Within rev-vdW-DF2, zirconium substituting for tungsten next to one hydrogen adatom in free-standing monolayer 2H-WSe2 (remark: the same atoms are lower as another defect; a lower bound, as the guest's own compounds aren't counted; not checked against measurements) is found to have a formation energy of the uncharged defect under tungsten-rich conditions, with zirconium from hexagonal close-packed zirconium and hydrogen from H2 gas of -0.50 eV and a formation energy of the uncharged defect under selenium-rich conditions, with zirconium from hexagonal close-packed zirconium and hydrogen from H2 gas of -1.98 eV.
substitutional Ni on the Mo site in freestanding 2H-MoS2 monolayer was studied in r2SCAN+rVV10 (remark: a lower bound, as the guest's own compounds aren't counted; not checked against measurements), where its defect formation energy in the neutral charge state, Mo-rich limit, bulk fcc Ni as the Ni reservoir equals 4.65 eV and its defect formation energy in the neutral charge state, S-rich limit, bulk fcc Ni as the Ni reservoir equals 1.88 eV.